Simulation summary

We ran r2SCAN+rVV10 on lanthanum-doped HfO₂ in the polar Pca2_1 phase, La on 6.25% of cation sites with compensating V_O on 1.56% of O sites (ε_xx = ε_yy = -1% referred to the polar phase's (001) plane, this phase's own lowest-energy orientation, one SQS realization, Hf₃₀La₂O₆₃) and found that its effective coordination number of La is 6.5, its mean bond length of La is 2.381 Å, its effective coordination number of Hf is 6.7, its mean bond length of Hf is 2.122 Å, its effective coordination number of O is 3.3 and its mean bond length of O is 2.126 Å.